DFT results

1. monoclinic LaMg9Zn3 (C2/m, monoclinic): r²SCAN K_0 48 GPa
2. monoclinic Ba2AgAl3 (Cm, monoclinic): r²SCAN K_0 34 GPa